Relaxed structures from a DFT study of Cu on Ga's site near the interface of amorphous Al2O3 on amorphous InGa3Zn2O8

They can include metastable forms and reference structures, such as a clean host or a free molecule. Learned potentials proposed many of the starting structures, and made any amorphous part.

A periodic cell (Al52CuGa29In10O158Zn20, charge +4, net moment 2 μB), relaxed in HSE06:
270
Lattice="11 0 0 0 11 0 0 0 25.3497" pbc="T T T"
Ga 8.307 3.921 0.238
O 7.9 9.416 0.188
O 0.304 9.93 0.274
In 2.532 3.905 0.383
O 5.506 7.132 0.362
Zn 7.588 0.365 0.654
Zn 3.647 0.702 0.704
Ga 5.535 5.248 0.896
Ga 9.609 9.129 0.911
O 8.92 5.505 1.039
Ga 3.429 7.309 0.984
O 5.897 3.268 1.178
O 3.68 5.446 1.159
In 10.969 6.209 1.231
O 1.53 7.738 1.2
O 3.038 2.341 1.648
O 9.001 2.873 1.611
Zn 10.939 2.91 1.692
O 3.307 10.143 1.746
O 0.398 1.032 1.778
Zn 1.466 9.721 1.893
O 6.298 0.416 2.123
O 9.014 10.596 2.099
O 0.725 4.53 2.333
O 9.856 7.815 2.291
Ga 6.065 2.142 2.589
O 6.011 5.588 2.708
Zn 8.265 6.444 2.654
O 3.986 7.825 2.704
O 7.199 8.076 2.828
Ga 10.297 0.42 3.141
Zn 8.681 3.691 3.274
Ga 5.643 7.336 3.326
Ga 2.836 2.05 3.417
Ga 3.892 9.956 3.445
In 7.298 10.049 3.362
O 0.373 9.864 3.577
O 4.662 2.588 3.811
Zn 4.752 4.617 3.782
O 0.945 6.783 3.882
Ga 10.694 8.115 3.906
O 7.261 2.481 3.957
Ga 1.27 4.887 4.046
O 2.889 0.411 4.14
O 8.678 5.309 4.215
Zn 2.791 7.212 4.2
O 9.987 1.867 4.301
O 5.47 9.835 4.353
O 1.789 3.028 4.515
O 3.133 5.302 4.633
O 8.583 10.705 4.883
O 3.032 8.953 4.962
O 5.318 7.298 5.142
Zn 1.633 10.331 5.07
Ga 8.29 1.543 5.218
Ga 5.49 2.506 5.51
O 5.859 4.326 5.542
O 9.965 8.024 5.553
Zn 10.651 2.978 5.828
O 0.502 4.735 5.771
Ga 4.696 8.918 5.918
In 7.744 5.069 6.063
O 6.651 1.248 6.178
Zn 4.732 5.916 6.274
In 2.429 3.851 6.426
O 8.698 2.948 6.497
Zn 10.698 6.364 6.48
In 8.999 9.524 6.574
O 4.072 2.489 6.719
O 0.614 10.306 6.653
O 4.553 10.506 6.97
O 6.996 9.161 7.15
O 0.946 2.522 7.361
O 9.069 5.864 7.365
Ga 6.328 10.861 7.385
O 1.216 7.09 7.456
Zn 1.504 0.665 7.633
O 3.569 5.117 7.631
O 6.25 5.982 7.615
O 4.198 8.075 7.657
Ga 0.811 8.799 7.743
O 8.72 0.245 7.92
Ga 4.404 1.889 8.411
In 7.991 2.207 8.43
O 10.014 8.916 8.393
Zn 2.788 6.759 8.59
Ga 3.825 9.786 8.585
Ga 5.197 4.862 8.737
In 6.114 7.834 8.669
O 3.082 0.723 8.826
O 6.101 1.189 8.756
O 2.04 9.393 8.94
Zn 8.888 5.016 9.02
Ga 0.31 2.681 9.116
O 6.992 4.048 9.23
O 9.596 3.184 9.422
O 0.23 0.816 9.463
Ga 9.623 10.784 9.516
O 4.404 3.304 9.613
O 5.403 9.687 9.613
O 4.646 6.359 9.762
O 1.536 3.826 9.892
Ga 9.482 7.878 9.861
O 7.661 7.707 10.086
O 9.933 6.163 10.225
Zn 1.839 0.025 10.28
O 8.27 0.812 10.47
Zn 6.325 0.151 10.564
O 1.966 6.771 10.575
O 10.014 9.415 10.813
Ga 3.034 3.253 10.858
Zn 6.905 4.53 11.053
In 0.547 5.263 11.08
O 2.861 9.835 11.338
Ga 4.303 6.201 11.536
O 2.573 1.633 11.59
Ga 2.147 8.236 11.672
In 9.242 2.091 11.787
Cu 7.401 7.32 11.916
O 10.915 3.259 12.029
O 6.124 6 11.996
O 3.596 4.54 12.072
O 8.237 3.936 12.201
O 5.552 0.762 12.322
O 10.698 0.492 12.395
Zn 3.779 0.051 12.509
O 8.771 8.344 12.614
O 3.549 7.454 12.678
Ga 10.311 9.642 12.67
Ga 1.284 1.277 12.904
O 0.724 8.311 12.957
O 0.403 5.475 13.164
O 6.057 8.896 13.437
O 8.203 1.425 13.643
Ga 6.36 1.687 13.677
Al 10.995 3.851 13.71
Zn 4.473 4.392 13.777
O 2.256 10.944 13.75
O 6.231 3.523 13.895
Al 7.863 4.298 13.873
O 6.76 9.726 13.919
Al 0.629 6.913 14.067
O 1.16 2.582 14.15
Al 3.569 7.398 14.437
O 9.877 10.064 14.474
O 9.443 3.846 14.617
O 4.801 6.195 14.678
O 7.545 5.825 14.806
Ga 9.287 0.745 14.972
O 2.123 6.493 14.96
O 10.375 7.186 15.236
O 3.501 9.007 15.15
O 5.523 1.458 15.399
O 3.478 3.766 15.404
Al 2.279 10.381 15.415
Al 10.24 8.925 15.774
Al 1.247 2.324 15.925
O 0.697 4.146 15.941
Al 2.277 4.996 15.925
Al 5.976 5.918 15.88
Al 8.781 6.576 15.906
O 2.375 1.006 16.139
O 10.467 1.777 16.061
O 8.613 8.373 16.245
O 0.837 9.566 16.165
O 8.035 0.213 16.266
Al 4.747 2.908 16.302
Al 9.877 3.563 16.433
Al 6.264 0.289 16.463
O 5.822 9.592 16.518
O 5.893 4.303 16.666
Al 4.182 8.972 16.818
O 9.014 5.136 16.935
O 8.191 2.794 16.982
O 6.955 6.746 17.115
Al 7.131 8.557 17.088
O 4.29 7.304 17.161
Al 7.466 4.276 17.475
O 3.046 10.105 17.45
O 2.61 5.202 17.626
Al 8.202 1.242 17.734
O 4.318 2.081 17.772
O 1.586 2.564 17.829
Al 2.783 0.995 17.98
Al 1.285 9.529 17.955
O 6.522 0.823 18.128
O 10.353 3.429 18.285
Al 3.053 6.8 18.294
O 1.632 7.832 18.266
O 10.494 9.085 18.439
Al 1.293 4.282 18.486
O 1.114 0.221 18.6
Al 0.056 1.788 18.643
O 0.24 5.684 18.601
O 9.543 0.773 18.681
O 7.192 8.637 18.776
Al 9.611 5.043 19.038
O 7.628 4.811 19.11
Al 7.427 6.826 19.06
O 9.161 6.831 19.099
Al 10.942 7.39 19.052
Al 5.203 1.524 19.304
Al 9.621 10.187 19.54
O 3.55 0.74 19.679
O 4.813 9.162 19.747
O 3.595 6.693 19.947
Al 6.476 9.773 19.996
O 6.11 6.42 20.136
O 6.114 2.874 20.156
O 1.988 4.228 20.173
O 0.626 1.88 20.317
O 8.159 10.227 20.439
Al 1.129 0.134 20.529
O 2.085 9.619 20.475
O 5.952 0.443 20.567
Al 6.234 4.653 20.579
O 9.929 4.707 20.741
O 0.308 7.386 20.775
Al 3.769 10.195 20.756
Al 5.029 7.654 20.926
O 10.597 10.363 20.928
Al 3.048 5.43 20.984
Al 1.429 2.993 21.343
O 4.503 4.525 21.422
Al 6.78 1.74 21.53
O 6.479 8.763 21.535
Al 1.792 8.121 21.607
Al 0.195 5.766 21.669
O 8.415 2.405 21.942
O 3.639 8.448 21.928
O 7.3 4.901 22.032
O 1.956 6.253 22.076
Al 7.851 9.696 22.105
Al 8.962 4.236 22.16
O 1.237 0.371 22.301
O 2.821 2.434 22.296
O 0.565 3.994 22.456
O 4.076 10.966 22.453
Al 4.283 3.319 22.673
Al 10.803 10.233 22.708
O 5.763 2.406 22.844
O 5.193 6.704 22.799
O 7.232 0.208 22.885
O 9.882 5.951 22.885
O 9.294 9.084 22.858
Al 2.668 0.821 23.094
O 0.946 8.839 23.082
Al 6.628 5.875 23.358
Al 4.304 8.051 23.519
Al 5.52 10.926 23.519
Al 8.756 1.698 23.55
Al 9.368 7.455 23.601
O 10.13 0.599 23.91
O 9.351 3.6 23.935
O 7.651 7.188 23.973
Al 0.102 3.998 24.116
O 5.518 9.244 24.108
O 4.166 3.557 24.406
O 2.978 8.004 24.641
O 2.209 0.575 24.731
O 6.656 4.664 24.72
Al 5.802 2.647 24.758
Al 1.153 8.399 24.815
O 5.189 0.937 24.911
O 7.609 2.011 24.883
O 0.981 5.202 25.013
O 10.38 7.713 25.017
Al 6.684 8.265 25.038
O 0.64 2.646 25.113
Al 0.515 0.798 25.273

A periodic cell (Al52Ga30In10O158Zn20), relaxed in r2SCAN:
270
Lattice="11 0 0 0 11 0 0 0 25.3497" pbc="T T T"
O 7.895 9.368 0.174
Ga 8.354 3.882 0.254
O 0.306 9.888 0.264
In 2.52 3.887 0.443
O 5.598 7.142 0.611
Zn 7.602 0.328 0.681
Zn 3.626 0.673 0.719
Ga 9.604 9.093 0.908
Ga 5.545 5.21 0.96
O 8.96 5.473 1.048
Ga 3.446 7.322 1.012
O 5.802 3.199 1.197
O 3.689 5.449 1.154
In 0 6.186 1.246
O 1.534 7.72 1.193
O 9.035 2.808 1.586
O 2.998 2.282 1.685
Zn 10.976 2.839 1.735
O 3.29 10.078 1.718
O 0.373 0.953 1.79
Zn 1.431 9.724 1.928
O 6.287 0.379 2.126
O 9.003 10.563 2.08
O 0.814 4.47 2.29
O 9.861 7.79 2.287
Ga 6.036 2.104 2.626
Zn 8.285 6.4 2.67
O 6.017 5.518 2.779
O 3.956 7.799 2.762
O 7.242 8.022 2.946
Ga 10.256 0.368 3.203
Zn 8.775 3.611 3.29
Ga 5.642 7.296 3.335
Ga 3.835 9.883 3.448
In 7.291 10.027 3.405
Ga 2.807 2.017 3.474
O 0.363 9.823 3.614
O 0.938 6.751 3.83
O 4.636 2.546 3.859
O 7.282 2.487 3.922
Zn 4.751 4.59 3.877
Ga 10.668 8.075 3.941
Ga 1.265 4.849 4.046
O 2.805 0.34 4.119
O 8.759 5.264 4.187
O 9.982 1.924 4.252
Zn 2.779 7.177 4.297
O 5.436 9.803 4.327
O 1.741 2.998 4.555
O 3.102 5.268 4.65
O 8.686 10.724 4.831
O 3.005 8.928 5.014
Ga 8.273 1.545 5.222
O 5.28 7.268 5.159
Zn 1.6 10.291 5.178
Ga 5.444 2.478 5.58
O 5.856 4.305 5.597
O 9.931 8.003 5.59
Zn 10.668 2.979 5.838
O 0.492 4.77 5.774
Ga 4.73 8.929 5.939
In 7.791 5.028 6.044
O 6.618 1.172 6.094
Zn 4.809 5.927 6.384
O 8.704 2.952 6.466
In 2.408 3.941 6.507
Zn 10.702 6.378 6.541
In 9.013 9.572 6.632
O 3.992 2.515 6.725
O 0.476 10.305 6.704
O 4.514 10.561 6.905
O 6.949 9.19 7.059
O 0.907 2.582 7.41
O 9.102 5.796 7.376
O 1.174 7.125 7.549
Ga 6.29 10.89 7.463
Zn 1.407 0.695 7.669
O 3.596 5.208 7.71
O 6.313 6.031 7.696
O 4.198 8.122 7.688
O 8.665 0.32 7.928
Ga 0.661 8.807 7.899
Ga 4.343 1.985 8.446
In 7.977 2.324 8.455
Ga 3.768 9.878 8.525
Zn 2.83 6.864 8.62
O 9.897 9.001 8.595
O 6.076 1.342 8.713
In 6.161 7.927 8.704
O 3.038 0.783 8.821
Ga 5.282 4.945 8.911
O 1.989 9.5 8.911
Zn 8.801 5.153 9.097
Ga 0.289 2.794 9.18
O 5.424 9.869 9.431
O 0.2 0.929 9.539
O 9.561 3.278 9.538
Ga 9.622 10.81 9.525
O 4.363 3.395 9.629
O 7.003 4.266 9.56
O 1.509 3.999 9.913
O 4.725 6.485 9.87
Zn 1.792 0.037 10.29
O 9.808 6.33 10.296
O 7.544 8.249 10.286
Ga 9.409 8.115 10.437
Zn 6.271 0.239 10.53
O 8.233 0.768 10.517
O 2.014 7.002 10.564
Ga 3.016 3.389 10.884
O 10.389 9.676 10.944
In 0.576 5.558 10.962
Zn 7.168 5.088 11.299
O 2.981 9.902 11.266
O 2.47 1.754 11.548
In 9.133 2.209 11.695
Ga 4.418 6.377 11.663
Ga 2.205 8.377 11.788
O 5.363 1.113 12.038
O 10.986 3.056 12.048
O 3.638 4.694 12.07
O 6.239 6.511 12.18
Ga 7.159 8.146 12.162
O 8.417 4.121 12.289
Zn 3.7 0.243 12.425
O 8.965 8.179 12.489
Ga 1.085 1.513 12.82
O 3.562 7.539 12.814
Ga 10.23 9.577 12.84
O 10.366 0.641 12.936
O 0.42 5.524 13.088
O 0.809 8.358 13.078
O 6.095 9.416 13.069
Ga 6.302 1.665 13.479
O 2.054 0.06 13.551
Al 0.005 3.905 13.598
O 6.938 10.459 13.709
O 8.162 1.926 13.817
O 6.165 3.523 13.821
Zn 4.428 4.358 13.76
Al 7.944 3.949 13.968
Al 0.704 6.912 14.098
O 1.261 2.784 14.177
Al 3.644 7.428 14.602
O 9.838 9.905 14.649
Ga 9.462 0.751 14.747
O 9.626 3.944 14.72
O 4.829 6.134 14.727
O 7.625 5.577 14.85
O 2.189 6.431 14.972
O 3.471 9.167 15.067
O 5.548 1.284 15.234
Al 2.157 10.412 15.158
O 3.54 3.656 15.415
O 10.523 7.099 15.365
Al 6.532 10.806 15.421
Al 6.09 5.688 15.782
Al 8.946 6.36 15.779
Al 1.326 2.32 15.91
Al 2.395 4.938 15.924
O 10.562 1.755 16.015
Al 10.207 8.841 16.027
O 8.102 0.182 16.082
O 2.407 0.934 16.051
O 0.902 9.527 16.1
Al 4.856 2.7 16.179
O 0.826 4.122 16.235
O 8.54 8.084 16.188
O 5.894 9.431 16.3
Al 9.926 3.462 16.485
O 5.953 4.103 16.611
Al 4.192 9.143 16.721
O 8.209 2.68 17.044
O 9.025 5.05 17.023
O 4.072 7.458 16.951
Al 7.048 8.312 17.005
O 6.732 6.554 17.201
Al 7.463 4.161 17.518
Al 8.065 1.035 17.622
O 2.693 5.202 17.622
O 3.105 10.136 17.583
O 4.429 1.965 17.693
O 1.649 2.435 17.841
Al 1.364 9.538 17.834
Al 2.841 0.964 17.93
Al 3.004 6.849 18.176
O 10.367 9.02 18.151
O 10.407 3.364 18.309
Al 1.274 4.237 18.315
O 1.572 7.862 18.281
O 6.589 0.441 18.372
O 9.519 0.698 18.546
O 1.08 0.119 18.607
Al 0.053 1.696 18.608
O 0.24 5.669 18.557
O 7.173 8.558 18.687
Al 9.62 5.004 19.001
Al 7.395 6.752 19.048
Al 10.911 7.364 18.997
O 7.607 4.75 19.147
O 9.139 6.79 19.132
Al 5.258 1.464 19.241
Al 9.607 10.141 19.414
O 4.806 9.251 19.602
O 3.522 0.852 19.668
Al 6.503 9.937 19.696
O 3.602 6.701 19.802
O 6.137 2.799 20.149
O 1.968 4.187 20.073
O 6.081 6.382 20.16
O 0.596 1.801 20.303
O 8.154 10.24 20.367
Al 1.146 0.064 20.508
Al 6.227 4.601 20.581
Al 5.002 7.764 20.649
O 2.24 9.653 20.578
O 5.766 0.38 20.677
O 9.931 4.662 20.71
O 0.325 7.395 20.719
Al 3.913 10.387 20.695
Al 3.051 5.408 20.836
O 10.631 10.196 20.805
Al 1.427 2.966 21.262
O 4.478 4.493 21.36
O 6.429 8.714 21.395
Al 6.721 1.674 21.571
Al 0.197 5.746 21.611
Al 1.857 8.095 21.568
O 8.39 2.333 21.946
O 3.73 8.193 21.892
O 7.307 4.839 22.041
O 1.96 6.192 21.971
Al 7.768 9.635 21.994
Al 8.973 4.17 22.128
O 1.154 0.333 22.297
O 2.804 2.387 22.259
O 0.564 3.94 22.419
O 4.014 10.874 22.505
Al 10.765 10.15 22.637
Al 4.237 3.332 22.678
O 7.157 0.133 22.848
O 9.895 5.932 22.839
O 9.237 9.036 22.777
O 5.739 2.437 22.855
O 0.947 8.78 23.05
Al 2.607 0.777 23.081
O 5.12 6.372 23.263
Al 6.678 5.743 23.439
Al 4.316 7.869 23.502
Al 5.476 10.796 23.546
Al 8.755 1.658 23.563
Al 9.366 7.424 23.572
O 10.095 0.525 23.901
O 9.361 3.556 23.913
O 7.672 7.106 23.996
Al 0.126 3.943 24.092
O 5.522 9.104 24.077
O 4.118 3.484 24.425
O 2.992 7.987 24.639
O 2.188 0.54 24.731
Al 5.772 2.585 24.776
O 6.716 4.568 24.806
Al 1.165 8.373 24.805
O 5.172 0.859 24.907
O 7.592 1.944 24.882
O 0.982 5.172 24.983
O 10.38 7.686 24.99
O 0.615 2.592 25.113
Al 6.692 8.183 25.059
Al 0.489 0.745 25.276
